First-principles data

With r2SCAN, we obtain for BaRu<sub>2</sub>O<sub>6</sub> [P-31m, #162] a magnetic moment of 0.0 Bohr magnetons per atom. Calculations on CaMg<sub>5</sub>Bi<sub>4</sub> [P-3m1, #164] with r2SCAN+rVV10 yield a magnetic moment of 0.0 Bohr magnetons per atom.